First-principles data

According to G0W0@ωB97X-D3(BJ)//ωB97X-D3(BJ), gaseous TeCl(NiPr2) (name: chloro(diisopropylamido)tellurium) (remark: not checked against measurements) has an ionization energy of occupied level 20, counted from the highest, degenerate levels grouped of 23.6 eV, an ionization energy of occupied level 21, counted from the highest, degenerate levels grouped of 24.5 eV, an ionization energy of occupied level 22, counted from the highest, degenerate levels grouped of 25.0 eV and an ionization energy of occupied level 23, counted from the highest, degenerate levels grouped of 28.1 eV.
According to G0W0@ωB97X-D3(BJ)//ωB97X-D3(BJ), gaseous Zn(dmae)2 (name: bis(2-dimethylaminoethoxo)zinc) (remark: not checked against measurements) has an ionization energy of occupied level 20, counted from the highest, degenerate levels grouped of 16.2 eV, an ionization energy of occupied level 21, counted from the highest, degenerate levels grouped of 16.7 eV, an ionization energy of occupied level 22, counted from the highest, degenerate levels grouped of 16.8 eV, an ionization energy of occupied level 23, counted from the highest, degenerate levels grouped of 16.9 eV, an ionization energy of occupied level 24, counted from the highest, degenerate levels grouped of 19.1 eV and an ionization energy of occupied level 25, counted from the highest, degenerate levels grouped of 19.2 eV.
According to G0W0@ωB97X-D3(BJ)//ωB97X-D3(BJ), gaseous In(MeCp)Me2 (name: dimethyl(methylcyclopentadienyl)indium) (remark: not checked against measurements) has an ionization energy of occupied level 20, counted from the highest, degenerate levels grouped of 26.3 eV.